Simulation summary

Compound, Space group, System, Functional, Remark, Result
MgCsH3, R-3m, "point defect Li_i, in equilibrium with the host's decomposition products", r²SCAN with HSE06 band edges, further charges may be stable, formation energy with Fermi level at valence band top (charge +1) -1.71 eV
majindeite (Mo3Mg2O8), -, "point defect Mg_i, optimal growth conditions for forming the defect", r²SCAN with HSE06 band edges, further charges may be stable, formation energy with Fermi level at valence band top (charge +2) -2.21 eV
Be2Sn2As3P, C2, "C on As's site, site 4c at 0.25 0.74 0.7, in the growth that favours it most", r²SCAN with HSE06 band edges, -, formation energy with Fermi level in mid gap 2.18 eV
Fe3.75V1.25SiB2, I4/mcm, random alloy, r2SCAN meta-GGA, -, energy of formation -0.35 eV/atom
CuAu-ordered copper aluminum disulfide, -, point defect Al_S, r²SCAN with HSE06 band edges, -, emission width at 300 K (electron capture at charge +1) 0.28 eV
Hf2ON2, P1, "point defect Fe_Hf, Wyckoff position 1a (0.04, 0.25, 0.78)", HSE06 hybrid DFT, -, transition level above valence band (0/-1) 0.62 eV; transition level below conduction band (0/-1) 2.54 eV; transition level above valence band (-1/-2) 1.77 eV; transition level below conduction band (-1/-2) 1.39 eV
Cd2Ge2AsP3 (11-1), C2, "As-terminated, with CdGe beneath, from the bulk band edges", r2SCAN meta-GGA, -, electron affinity 4.33 eV
Ag2F5, P-1, "(1-10) surface, ending in Ag over 2 F, from the bulk band edges", HSE06 hybrid DFT, -, ionization energy 9.17 eV
monoclinic ZrO2, P21/c, Y on Zr's site next to Y on Zr's site, PBE0, the host may rearrange around Y_Zr–Y_Zr(+2); the host may rearrange around Y_Zr(+1), binding energy (positive if they attract) (Y_Zr(+1) + Y_Zr(+1) → Y_Zr–Y_Zr(+2)) 1.22 eV
fluorite-type neptunium dihydride, -, -, r2SCAN meta-GGA, -, calculated band gap 0.00 eV
inverse perovskite Sr3GeO, Pnma, "neutral point defect Va_Ge, germanium chemical potential at its upper limit", r²SCAN+rVV10, -, unrelaxed formation energy 3.94 eV; change of net moment 0.0 μB
CaScO4B, Pnma, "calcium vacancy hopping, ion charge: 2, path: the easiest that leads in all three directions", r²SCAN on a learned potential's paths, -, migration barrier in all three directions 4.09 eV
Mo4ThRb4O16, C2/c, "point defect Va_O, 8f (0.18, 0.29, 0.08), growth conditions giving the lowest defect formation energy", r²SCAN with HSE06 band edges, further charges may be stable, formation energy with Fermi level at valence band top (charge +2) -4.54 eV; formation energy with Fermi level at valence band top (charge +1) -1.43 eV; formation energy with Fermi level at valence band top (charge 0) 2.70 eV
magnesium oxide, Fm-3m, nearest-neighbor F_O–Al_Mg pair, r2SCAN meta-GGA, -, "lowest energy found relative to the nearest pair (charge +2, 3.64 Å apart) -0.28 eV; lowest energy found relative to the nearest pair (charge +2, 4.7 Å apart) -0.27 eV"
monoclinic hafnium oxide, P2_1/c, nearest-neighbor Li_i–Lu_Hf pair, HSE06 hybrid DFT, some electrons of Lu_Hf–Li_i(-2) may be the host's own; some electrons of Li_i(-1) may be the host's own, binding energy (positive if they attract) (Lu_Hf(-1) + Li_i(-1) → Lu_Hf–Li_i(-2)) -0.03 eV
SnScCuSeS2 (010), Cmcm, "Sn-terminated, with 2 S beneath, from the bulk band edges", HSE06 hybrid DFT, -, electron affinity 3.49 eV